DFT results

r2SCAN gives Ta7Nb9 (Pm-3m, No. 221) a cell parameter a of 6.612 Å.